Calculations on Au$_{\mathrm{Co}}$ in cubic Mn-Co-Al compound Mn$_2$CoAl [#216] (1-in-8 replacement) with PBEsol+DMFT yield a largest lasting moment of a d shell in the paramagnet of 3.305 μB and a largest instantaneous moment of a d shell of 3.521 μB.
Calculations on MnGa2O4 [I-4] with PBEsol+DMFT yield a largest lasting moment of a d shell in the paramagnet of 4.835 μB and a largest instantaneous moment of a d shell of 4.852 μB.
With PBEsol+DMFT, we obtain for Nb$_{\mathrm{Ta}}$ in cubic Ta-Ni compound TaNi$_3$ [#223] (1-in-8 replacement) a largest lasting moment of a d shell in the paramagnet of 0.095 μB and a largest instantaneous moment of a d shell of 1.737 μB.
Calculations on Bi$_{\mathrm{Mn}}$ (site 1 of 2) in monoclinic magnesium copper manganese oxide MgCuMn$_3$O$_8$ [#12] (1-in-6 replacement) with PBEsol+DMFT yield a largest lasting moment of a d shell in the paramagnet of 2.923 μB and a largest instantaneous moment of a d shell of 3.109 μB.